Calculated properties

When gaseous GeHI3 (name: triiodogermane) is calculated with binary-encounter-Bethe (BEB) theory on Hartree-Fock orbitals with an ωB97M-V threshold (remark: this method missed its lab check), the σ_max (total electron-impact ionization) is 18.8 Å².
We ran binary-encounter-Bethe (BEB) theory on Hartree-Fock orbitals with an ωB97M-V threshold on gaseous PbOCl (name: chlorooxolead) (remark: this method missed its lab check; too low, as an outer core shell is left out) and found that its σ_max (total electron-impact ionization) is 8.18 Å².
We ran binary-encounter-Bethe (BEB) theory on G0W0 levels//ωB97X-D3(BJ) on gaseous HfCl (name: hafnium monochloride) (remark: not checked against measurements) and found that its σ_max (total electron-impact ionization) is 10.0 Å² and its peak position of the electron-impact ionization cross section is 54 eV.
When gaseous B2Br4 (name: diboron tetrabromide) is calculated with binary-encounter-Bethe (BEB) theory on Hartree-Fock orbitals with an ωB97M-V threshold (remark: this method missed its lab check), the σ_max (total electron-impact ionization) is 18.3 Å².
When gaseous InCl2(NC4H8) (name: dichloro(pyrrolidino)indium) is calculated with binary-encounter-Bethe (BEB) theory on Hartree-Fock orbitals with an ωB97M-V threshold (remark: this method missed its lab check), the σ_max (total electron-impact ionization) is 21.2 Å².
We ran binary-encounter-Bethe (BEB) theory on G0W0 levels//ωB97X-D3(BJ) on gaseous CH3CF3 (name: 1,1,1-trifluoroethane) (remark: this method missed its lab check) and found that its σ_max (total electron-impact ionization) is 7.69 Å².
When gaseous SnF(NH2) (name: amidofluorotin) is calculated with binary-encounter-Bethe (BEB) theory on G0W0 levels//ωB97X-D3(BJ) (remark: this method missed its lab check), the σ_max (total electron-impact ionization) is 7.91 Å².
We ran binary-encounter-Bethe (BEB) theory on Hartree-Fock orbitals with an ωB97M-V threshold on gaseous SbH2(SiMe3) (name: dihydrido(trimethylsilyl)antimony) (remark: this method missed its lab check) and found that its σ_max (total electron-impact ionization) is 17.6 Å².